Calculated properties

compound; system; theory; remark; log10 of the defect's diffusivity in cm²/s (charge +1, at 100 °C); log10 of the defect's diffusivity in cm²/s (charge +1, at 200 °C); log10 of the defect's diffusivity in cm²/s (charge +1, at 300 °C); log10 of the defect's diffusivity in cm²/s (charge +1, at 400 °C)
H interstitial defect in a low-density amorphous InGaZnO₄ network (5.24 g cm⁻³); 168-atom cell, configuration 1; HSE06 + transition-state theory with r²SCAN prefactors; "a learned potential made the glass; the activation energy is too high, to judge by measurements"; -17.5; -14.1; -11.8; -10.3